Calculations on BaSrHfPtO6 in Cm with HSE06 hybrid DFT (remark: doubtful: it includes the strain energy of another functional's geometry) yield an energy of mixing from Sr2HfPtO6 and Ba2HfPtO6 in the C2/m structure of 9.660 meV/atom.